Computed values

| crystal | space group | functional | remark | electron effective mass [electron masses] |
|---|---|---|---|---|
| Pb₃STe₂ | I4/mmm, #139 | LDA | doubtful: the gap is so narrow that the bands may be inverted | 0.15 |
| MgZnSn2O6 | R3 | PBEsol | - | 0.22 |
| ScGaSb₂SeTe₅ | Pm, #6 | PBE | - | 0.41 |
| SnRbCsBrCl₅ | Imm2, #44 | rev-vdW-DF2 | - | 0.54 |